DFT results

When the Au_i defect in HZO [P2_1] (ordered alloy) is calculated with DFT-HSE06 (remark: the guest may have taken a host atom's site; this charge state isn't settled), the nearest-neighbour distance d_NN of Au (neighbour: Zr), charge -2 is 2.46 Å.